Q: What does PBEsol give for Ni5Ti (F-43m, #216)?
A: The average volume per atom is 11.3 Å3/atom.

Task: estimate the HSE06+D3(BJ) result for rhombohedral BiI3.
Answer: calculated E_g 3.03 eV
When it is measured, the band gap is 1.73 eV (hexagonal, 298 K).

Q: What does HSE06 give for Ti8AlSb2 (C2/m)?
A: The mean density of states in a window of roughly ±0.4 eV centred on E_F is 0.723 states/eV per atom.

Q: What does r²SCAN give for a neutral missing Au atom in Au3HfNaTe4 (P-43m, #215) (supercell of 36 atoms)?
A: The calculated max. energy gap near E_F is 1.015 eV and the calculated E_LUMO − E_HOMO is 0.000 eV.

Q: What does rev-vdW-DF2 give for BrCl3Ta (C2/m, #12)?
A: The bulk modulus B is 19 GPa.

Task: estimate the HISS result for Pd6Cu2Ge (C2/m).
Answer: calculated E_g 0.00 eV

Task: estimate the r²SCAN result for MnSe4TiV (P1, #1).
Answer: largest local magnetic moment (spin contribution) 4.344 μ_B

Task: estimate the WC result for Ga2Mn2Si(0001) surface (P-3m1, #164) (14.9 Å thick film).
Answer: calculated E_g 0.00 eV

Task: estimate the SOGGA result for Fe5MnNi3Pd (P4mm, #99) (remark: doubtful: it includes the strain energy of another functional's geometry).
Answer: E_form 0.08 eV/atom

Q: What does HSE06 give for PdZn2Zr3 (P4/mmm, #123)?
A: The mean density of states in a window of roughly ±0.2 eV centred on E_F is 0.672 states/eV per atom.

Q: What does HSEsol give for the (10-10) surface plane of calcium-intercalated graphite (C6Ca) (6.2 Å thick film) (remark: doubtful: it includes the strain energy of another functional's geometry)?
A: The surface energy per unit area is 2.87 J/m2.

Q: What does r²SCAN give for Al3As4In(11-20) surface (P3m1, #156) (10.2 Å thick film)?
A: The surface energy per unit area is 0.66 J/m2.

Task: estimate the rev-vdW-DF2 result for As4Bi4SSe8Te3 (Pm, #6).
Answer: Te–neighbour distance averaged over the 6 closest atoms 3.107 Å and S–neighbour distance averaged over the 6 closest atoms 2.974 Å

Q: What does r2SCAN-L give for substitutional Pb on the Al site in AlNi4 (C2/m, #12) (1 in every 6 substituted)?
A: The mean density of states in a window of roughly ±0.4 eV centred on E_F is 1.325 states/eV per atom.

Task: estimate the PBEsol result for a (001) film of ZrAuAl2 (about 13 Å thick (on the ordered crystal's own axes)).
Answer: electron work function 4.25 eV

Task: estimate the r²SCAN result for HfZrIr6B (F-43m).
Answer: mean density of states in a window of roughly ±0.4 eV centred on E_F 0.359 states/eV per atom and mixing enthalpy with respect to Fm-3m Zr2Ir6B and Fm-3m Hf2Ir6B 0.692 meV/atom